Crystal  Symmetry  System  Method  Surface energy [J/m²]
lithium magnesium silicide (LiMg₂Si)  #225  (311)-oriented surface  PBE  0.08
Hf-Zr compound HfZr₂  #191  (0001)-oriented surface  r2SCAN  2.10
D019 ZrNi₃  -  (101̄1)-oriented surface, no spin  r2SCAN  2.54
lanthanum arsenide (La₂As)  #139  (110)-oriented surface  PBE  0.71
Rb-Pt compound RbPt  #194  (101̄0)-oriented surface  PBE  0.22
L12 VCo₃  -  (111)-oriented surface, no spin  PBE  2.77
bismuth thorium nitride (BiTh₂N₂)  #139  (105)-oriented surface  r2SCAN  1.02
Cs-Sn compound CsSn₂  #164  (0001)-oriented surface  PBE  0.25